At the HSE06+D3(BJ) level, Sb2Se3S in Cm, monoclinic shows a bulk modulus of 33 GPa. At the HSE06 level, InGa2AlSb4 in C2/m shows a calculated band gap Eg of 0.00 eV.